Task: estimate the r2SCAN result for Ba3Cu2In9 (space group Immm).
Answer: colour CIELAB (L*) 83, colour CIELAB (a*) 0.00, colour CIELAB (b*) 1 and colour CIELAB (C*) 1

Task: estimate the r2SCAN result for Ga5IrSc2 (space group I4/mmm).
Answer: colour CIELAB (L*) 81, colour CIELAB (a*) -1, colour CIELAB (b*) -1 and colour CIELAB (C*) 1

Task: estimate the r2SCAN result for GaRu3V2 (space group P4/mmm).
Answer: colour CIELAB (L*) 84, colour CIELAB (a*) -2, colour CIELAB (b*) 0.00 and colour CIELAB (C*) 2

Task: estimate the r2SCAN result for Ca2Ni3PdSn4 (space group P-4m2).
Answer: colour CIELAB (L*) 78, colour CIELAB (a*) 3, colour CIELAB (b*) 11 and colour CIELAB (C*) 12

Task: estimate the r2SCAN result for Al8Hf2Ni (space group P4/mmm).
Answer: colour CIELAB (L*) 77, colour CIELAB (a*) 1, colour CIELAB (b*) -1 and colour CIELAB (C*) 2

Q: What does r2SCAN give for Al5Ti4Zn (space group P4/m)?
A: The colour CIELAB (L*) is 77, the colour CIELAB (a*) is 0.00, the colour CIELAB (b*) is 4 and the colour CIELAB (C*) is 4.

Task: estimate the r2SCAN result for Mo7Nb3 (space group C2/m).
Answer: colour CIELAB (L*) 81, colour CIELAB (a*) -1, colour CIELAB (b*) -1 and colour CIELAB (C*) 1

Q: What does r2SCAN give for LaPt4Si12 (space group Im-3)?
A: The colour CIELAB (L*) is 72, the colour CIELAB (a*) is -5, the colour CIELAB (b*) is -1 and the colour CIELAB (C*) is 5.

Task: estimate the r2SCAN result for Sc3ZrC2Te2 (space group P3m1).
Answer: colour CIELAB (L*) 68, colour CIELAB (a*) 0.00, colour CIELAB (b*) 4 and colour CIELAB (C*) 4

Q: What does r2SCAN+rVV10 give for AsSSn3Te (space group P21/m)?
A: The colour CIELAB (L*) is 76, the colour CIELAB (a*) is 1, the colour CIELAB (b*) is 1 and the colour CIELAB (C*) is 1.

Task: estimate the r2SCAN result for Fe2TaY (space group P4/mmm).
Answer: colour CIELAB (L*) 75, colour CIELAB (a*) 2, colour CIELAB (b*) -2 and colour CIELAB (C*) 3

Q: What does r2SCAN give for Y2CoNiAl4 (space group Amm2)?
A: The colour CIELAB (L*) is 78, the colour CIELAB (a*) is 1, the colour CIELAB (b*) is 0.00 and the colour CIELAB (C*) is 1.